Calculated properties

Formula & Space group & Case & Method & Remark & Result \\
\hline
Sc3Ru2Ir(110) surface & P4/mmm & 6.7 Å thick & r2SCAN & - & theoretical Eg 0.00 eV \\
CaScSe2(100) surface & P4/nmm & 6.0 Å thick & PBEsol & - & work function φ 3.05 eV \\
ScAuAg & P4/mmm & - & PBEsol & - & average DOS within approximately ±0.2 eV of the Fermi level 0.357 states/eV per atom; arithmetic mean of the Voigt and Reuss shear moduli 50.03 GPa; isotropic Young's modulus in the Voigt–Reuss–Hill (VRH) scheme 132.0 GPa; c11 149.8 GPa; c12 114.9 GPa; c13 87.79 GPa \\
ZrTiSe4 & P2/m & Rh substituting for Ti, 25% Rh & rVV10 & - & average DOS within approximately ±0.4 eV of the Fermi level 0.282 states/eV per atom \\
KLaFe2O6 & P4/mmm & neutral V_La center, 40-site supercell & r2SCAN & - & mean outward relaxation of the nearest neighbours around the defect 0.088 Å; greatest distance moved by any host atom 0.095 Å \\
Y4CTe2 & C2/m & (001) surface, 7.3 Å film & LDA & doubtful: it includes the strain energy of another functional's geometry & surface energy 0.64 J/m² \\
LaPdMnGe2 & I-4m2 & neutral Mn vacancy, 25-atom cell, from the pure elements & MACE-MPA-0 (machine-learned potential) & - & formation energy 0.65 eV \\
TiMoAl2 & Imm2 & (100) surface, 12.2 Å film & r2SCAN+SOC & - & work function φ 4.04 eV \\
Au2Zn2Al & P2/c & Si_Al center, substituted fraction x = 1/6 & r2SCAN & - & average DOS within approximately ±0.4 eV of the Fermi level 0.271 states/eV per atom \\
PdZn3 & I4/mmm & (100) surface, 3.7 Å film & r2SCAN & - & surface energy 1.37 J/m² \\
YScPt2(110) surface & Fm-3m & 4.8 Å thick & r2SCAN+SOC & - & surface energy 1.05 J/m² \\
Ga2AlN2As & Imm2 & - & HSE06 & - & theoretical Eg 0.00 eV \\
Hf2Ti4In3 & C2/m & (100) surface, 6.9 Å film & r2SCAN & - & work function φ 3.92 eV \\
Cu2GeS3 (copper germanium sulfide) & Fdd2 & (010)-oriented surface, 5.6 Å thick & r2SCAN & doubtful & work function φ 5.27 eV \\
CsCdAs(100) surface & P4/nmm & 11.5 Å thick & r2SCAN & - & CBM depth below vacuum 2.36 eV \\
V4O3F5 & Imm2 & Ti_V center (next to 3 F and 3 O), substituted fraction x = 1/12 & PBEsol & - & theoretical highest occupied to lowest unoccupied eigenvalue gap 0.000 eV \\